Calculated properties

| Formula | Symmetry | System | Functional | Remark | Result |
|---|---|---|---|---|---|
| interstitial O near the interface of monoclinic HfO2(001) on amorphous SiO2 | - | 6.3 Å into the monoclinic HfO2 from interface 1, bonded to 3 Hf + 1 O at charge +2, bonded to 3 Hf at charge -2 | TASK | one site in one model; a metastable level in HSE06; the defect moves or rebonds away from this site; its depth differs with its charge; the same calculation in HSE06 missed its lab check | trap energy above the monoclinic HfO₂ valence band, -1/-2 transition 1.29 eV |
| gaseous InCl(NEt2) | - | name: chloro(diethylamido)indium | binary-encounter-Bethe (BEB) theory on G0W0 levels//ωB97X-D3(BJ) | not checked against measurements | Maxwell-averaged electron ionisation rate coefficient ⟨σv⟩ at Te = 2 eV 8.4e-16 m³/s; Maxwell-averaged electron ionisation rate coefficient ⟨σv⟩ at Te = 3 eV 5.9e-15 m³/s; Maxwell-averaged electron ionisation rate coefficient ⟨σv⟩ at Te = 5 eV 3.5e-14 m³/s; Maxwell-averaged electron ionisation rate coefficient ⟨σv⟩ at Te = 10 eV 1.7e-13 m³/s |
| cubic CoAl (cobalt aluminide) | Pm-3m | under [100] uniaxial compressive stress | DFT (r2SCAN) | run without spin, though a magnetic state lies lower at the highest stress | true stress in compression at 0.8% strain 2.39 GPa; true stress in compression at 2% strain 6.39 GPa; true stress in compression at 4% strain 13.8 GPa; true stress in compression at 6% strain 22.2 GPa |
| migration of the S atom deeper into ScSi at its Sc-terminated (010) surface | - | axes c < a < b, 1.7 S atoms/nm², from the most stable surface site to the most stable site within 2.15 Å below the surface | BEEF-vdW on rescaled rev-vdW-DF2 geometries | not checked against measurements; run without spin, though it may be magnetic; a whole plane shifted sideways, so it may depend on the slab's size; a lower route may have been missed; the saddle leads to a state with a displaced host atom | overall barrier height excluding zero-point energy 4.03 eV |
| clean Ir(111) | - | band of the C-C stretch of CH bonded to two C and Ir (mixed with the skeletal bend at Ir bonded to two C and 9 Ir; the 3rd highest in wavenumber of 3 such; one mode per cell) at the reacting site after the step RuCp2 → Ru(C5H5)* + C5H5*, cell area 1.0 nm² | rev-vdW-DF2 | not checked against measurements; the product may have lower forms | surface-normal component of the infrared intensity per cell 0.8 km/mol |
| sinoite (disilicon dinitride oxide) | - | nearest-neighbor N_O–C_N pair, lowest formation energy configuration for each q | DFT (r2SCAN) | not checked against measurements | relaxation volume (charge state +1, electron reservoir at the VBM) -3.6 Å³; trace of the relaxation volume tensor for q = +1, EF at the CBM 7.0 Å³ |
| O dangling bond (backbond to one Si) near the SiO₂/strained-Si₀.₅Ge₀.₅(001) interface, Si₀.₅Ge₀.₅ strained to Si | - | 5.3 Å into the amorphous SiO2 from interface 1, total charge 0, reaction: O-H + H′2 → O-H′ + HH′ | HSE06 + transition-state theory with a kT/h prefactor | one path at one site in one model; the products have a lower arrangement; this method missed its lab check | log10 k_−1 (k_−1 in s⁻¹, reverse step, ZPE-corrected) at 125 °C -23.2; log10 k_−1 (k_−1 in s⁻¹, reverse step, ZPE-corrected) at 400 °C -8.2 |
| a-In–Ga–Zn–O with cation ratio In:Ga:Zn = 4:1:1 | - | O atom (bonded to 2 In and 1 Ga; 3.18 Å from the defect) at interstitial H (charge -1; as H on metal; nearest metals Zn at 1.6 Å, In at 2.4 Å, Ga at 2.9 Å, In at 3.0 Å and In at 3.0 Å) | DFT (r2SCAN) | not checked against measurements; a learned potential made the glass; usually not the lowest form at this charge; without the cell's charged background, about 0.2 eV higher per unit of positive charge; with the core hole its sign may differ | initial-state ΔBE(O 1s) vs. the O mean in the defect-free film -0.45 eV; initial-state contribution to the O 1s binding energy shift, referenced to the same atom with no defect present -0.12 eV |
| the reaction HCOOH* → HCOO* + H* on Ru(0001) precovered with 2.0 CH2CHCHCH2 per nm² | - | 1.02 nm² cell | RPBE//rev-vdW-DF2 | - | activation energy from the adsorbed reactant 0.17 eV; Ea of the reverse step, with the products adsorbed apart as the reference 1.05 eV; change in apparent activation energy relative to the clean surface, both measured from the gas phase -0.09 eV |
| clean W(110) | - | gain peak (mostly the C-C stretch of C bonded to three C and Ru) in the infrared difference spectrum (after less before, reacting groups only, field normal to the surface, 20 cm-1 line width) of the step Ru(dmbd)(CO)3 → Ru(dmbd)(CO)2* + CO* (dmbd = 2,3-dimethylbutadiene), cell area 1.1 nm² | r2SCAN+rVV10 | not checked against measurements; the product may have lower forms | IR band strength gained per cell, quoted for a single line with the same peak height 5.7 km/mol |
| wurtzite aluminum nitride | P6₃mc | point defect Ca_Al, charge +1, spin 1, about Cs symmetry, nucleus: N with 4 Al at 1.86 to 1.91 Å, 2.8 Å from the atom with the most spin, mean of 2 alike | DD-PBE0 on HSE06 geometries | - | ¹⁴N Fermi contact hyperfine constant 2.08 MHz; axial part b of the ¹⁴N hyperfine interaction (A∥ = a_iso + 2b) 1.73 MHz; quadrupolar coupling constant CQ for nitrogen-14 -0.12 MHz; net spin within the atom's Voronoi cell 0.060 electrons |
| a-GaZnO (Ga:Zn = 5:1) | - | O atom (of a hydroxyl; neighbours Ga at 1.83 Å (which has 4 O), Ga at 2.06 Å (5 O); H at 0.973 Å; 0.97 Å from the defect) at interstitial H (charge +1; as a hydroxyl; nearest metals Ga at 2.4 Å, Zn at 2.6 Å, Ga at 2.6 Å, Zn at 3.1 Å and Ga at 3.1 Å), convolved with a 1 eV broadening function, energies calibrated on the observed peak of ZnO | r2SCAN with half a core hole | such values missed their lab check; a learned potential made the glass; includes a lasting rearrangement of the glass | photon energy at which the O K-edge absorption cross section first reaches 0.25 Mb 534.23 eV; spectral centroid Ec of the oxygen K-edge absorption in the range 528 to 548 eV 540.62 eV; photon energy of the 1st of 2 absorption maxima at the oxygen K edge 537.6 eV; O K-edge photoabsorption peak location (no. 2 of 2) 542.0 eV |
| Te adatom defect in free-standing monolayer WSe₂ (2H phase) | - | - | hybrid DFT (HSE06) | not checked against measurements | binding energy of the free neutral atom to the sheet (positive if bound) 0.57 eV |
| pre-reaction complex of the gas-phase ligand exchange NbHF₄ + AlH₃ → NbH₂F₃ + AlH₂F | - | multiplicity = 1 | ωB97X-D3(BJ) | - | Al–F distance (bond formed in the reaction) 3.14 Å; MBO(Al–F) for the bond formed during the reaction 0.00 |
| cyclo[C(CH₃)(SiH₃)CHCHCHCH](ads) → cyclo[C(CH₃)(SiH₂)CHCHCHCH](ads) + H(ads) on Si-terminated ZrSi₂(021), axes ordered c < a < b | - | - | optB88-vdW//rev-vdW-DF2 | the same calculation in rev-vdW-DF2 missed its lab check | activation energy from the adsorbed reactant 0.23 eV; transition-state energy referenced to the vapor-phase reactant -0.95 eV |
| cubic yttrium oxide | Ia-3 | nearest-neighbor Oᵢ–Al_Y pair, charge +2, C1 symmetry, local vibrational mode: the 2nd highest of 3 | DFT (r2SCAN) | its lab check passed, but had no case like this | harmonic frequency ω 680 cm^-1; ¹⁸O-labelled mode wavenumber in the harmonic approximation (label replacing the ¹⁶O of the defect) 671 cm^-1 |
| O vacancy in the vicinity of the a-InGaZn₄O₇/a-HfO₂ interface | - | 0.2 Å into the amorphous HfO2 from interface 1, total charge 0, reaction: the O vacancy + H2 → 2 H on its cations | HISS | one path at one site in one model; the climb out of an intermediate well exceeds this barrier; more than one step, with one saddle converged; not checked against measurements | ΔE‡ (forward) 0.48 eV |
| amorphous Ga2O3 | - | O atom (bonded to 3 Ga; 3.61 Å from the defect) at interstitial H (charge -1; as a hydroxyl; nearest metals Ga at 2.4 Å, Ga at 2.5 Å, Ga at 2.7 Å, Ga at 3.3 Å and Ga at 3.3 Å) | DFT (r2SCAN) | such values missed their lab check; a learned potential made the glass; metals trap two of the electrons; includes a lasting rearrangement of the glass | ¹⁷O QCC (C_Q) 5.37 MHz; ηQ 0.38 |
| amorphous In-Ga-Zn oxide (In:Ga:Zn = 10:1:1) | - | In atom (with a share of the trapped electrons; neighbours O at 2.15, 2.16, 2.17 and 2.39 Å; nearest metal In at 2.96 Å; 2.18 Å from the defect) at an O vacancy holding one H (charge -1; as H on metal; the missing O was bonded to 3 In; nearest metals In at 1.8 Å, In at 2.2 Å, In at 2.2 Å, In at 2.9 Å and In at 3.6 Å) | DFT (r2SCAN) | a learned potential made the glass; it may ionize in a larger cell; metals trap two of the electrons, and in HSE06 such forms are almost never as stable as charge +1 | number of s electrons gained within the atom's sphere on introducing the defect 0.12 |
| MoN | Pnma | Mg migration by the vacancy mechanism, on Mo's site, paired with a vacancy of Mo, axes b < c < a | RPBE on r2SCAN geometries | not checked against measurements; the perfect host can distort, which makes this less sure; a structure wasn't relaxed in its final electronic state | solute–vacancy binding energy (positive = attractive) 0.36 eV |
| SiH adsorbed on the Rh(100) surface | - | - | rev-vdW-DF2 | - | net charge of the adsorbed species by Bader analysis 0.68 e; work function change upon adsorption at one adsorbate per 1.16 nm² -0.03 eV; highest unscaled harmonic adsorbate frequency ω_max 2075 cm^-1 |
| SiO₂ (silica) | - | Si primary knock-on atom (PKA), α-quartz phase, one run, 35.7 eV primary knock-on atom with 4 bonds to O, 180 atoms, T = 0 K, initial velocity along [-0.06 -0.94 1 0.29] at 48° to one of its bond vectors, aimed 1.2 Å off the O atom 1.1 Å ahead | r2SCAN molecular dynamics | - | instantaneous KE of the primary recoil (t = 37.63 fs) 5.96 eV; instantaneous KE of the primary recoil (t = 55.69 fs) 1.75 eV; instantaneous KE of the primary recoil (t = 81.59 fs) 0.91 eV; instantaneous KE of the primary recoil (t = 122.85 fs) 0.06 eV; instantaneous KE of the primary recoil (t = 186.17 fs) 0.47 eV; instantaneous KE of the primary recoil (t = 275.55 fs) 0.35 eV |
| the gas-phase ligand exchange IrCl(CO)3 + Si2H6 → IrH(CO)3 + SiH3SiH2Cl | - | - | CCSD(T)//ωB97X-D3(BJ) | not checked against measurements; its basis overbinds saddles with such heavy atoms, so the barrier is probably too low | TS enthalpy at 298 K relative to separated reactants (singlet pathway, step 2 of 2) 40.6 kJ mol⁻¹ |
| monoclinic HfO2 | P21/c | Sn on Hf's site next to W on Hf's site, charge -2, spin 1, about C1 symmetry, nucleus: Sn with 4 O at 2.16 to 2.47 Å, part of the defect, 3.25 Å from the atom with the most spin | hybrid DFT (HSE06) | - | net spin within the atom's Voronoi cell 0.003 electrons; Ns↑ − Ns↓ in the atom's PAW sphere -0.001 electrons; integrated p spin density inside the atomic PAW sphere 0.003 electrons |